Calculated properties

Crystal, Space group, Case, Theory, Result
RhLiCu4, #216, -, optB86b-vdW, volume 13 Å³ per atom
TiTe2, #186, +3% biaxial strain in the (0001) plane, r²SCAN+D3(BJ), lowest optical phonon at the zone centre (negative if imaginary) 20.56 cm⁻¹